With DFT-PBEsol, we obtain for oxygen vacancies in baddeleyite-type HfO₂ (threefold O site, neutral) (remark: a lower structure may have been missed; this charge state may not be the stable one) a distance from the vacant site to Hf (the nearest Hf) of 1.98 Å, a distance from the vacant site to Hf (the 2nd nearest Hf) of 2.02 Å, a distance from the vacant site to Hf (the 3rd nearest Hf) of 2.13 Å, a distance from the vacant site to O (the nearest O) of 2.46 Å and a distance from the vacant site to O (the 2nd nearest O) of 2.52 Å.